Simulation summary

formula; symmetry; theory; result
Rb3Au3Sb2; R-3m; HSEsol; "calculated min. direct gap 1.62 eV; calculated band gap including spin-orbit coupling 1.46 eV; crystallographic density Dx 6.94 g/cm3; energy above the lowest-energy combination of other phases -38 meV/atom"
Cs2HBr; P4/mmm; HSE06; calculated min. direct gap 4.46 eV
Rb2HgPtF6; Fm-3m; r²SCAN; calculated min. direct gap 1.77 eV
Na2O2; P63/mmc; HSE06; calculated min. direct gap 3.89 eV
Li2FeO3; Fddd; r²SCAN+U; calculated min. direct gap 0.50 eV
BiSbTeS2; P21/c; HSE06; calculated min. direct gap 1.59 eV
FrFeF3; C2/m; r²SCAN+U; calculated min. direct gap 3.08 eV
NaOH; R3m; r²SCAN+rVV10; calculated min. direct gap 4.35 eV
K5Lu6VO13; P-6m2; r²SCAN+U; calculated min. direct gap 0.31 eV
CsYW2O8; P-3m1; HSE06; "calculated min. direct gap 6.37 eV; crystallographic density Dx 4.48 g/cm3; energy above the lowest-energy combination of other phases -23 meV/atom"
Tl2SiS3; P-1; GGA-PBE; calculated min. direct gap 2.59 eV
Li7Ge2O6F3; P-31m; r²SCANh; "calculated min. direct gap 7.07 eV; crystallographic density Dx 3.92 g/cm3"
ordered Cs0.875Na0.125Si; Pa-3; HSE06; calculated min. direct gap 2.23 eV
Rb2NbSCl5; I4mm; r²SCANh; calculated min. direct gap 2.88 eV
PaNiIn; F-43m; HSE06; calculated min. direct gap 0.55 eV
CaBe4O5; Cmc21; HSE06; calculated min. direct gap 7.12 eV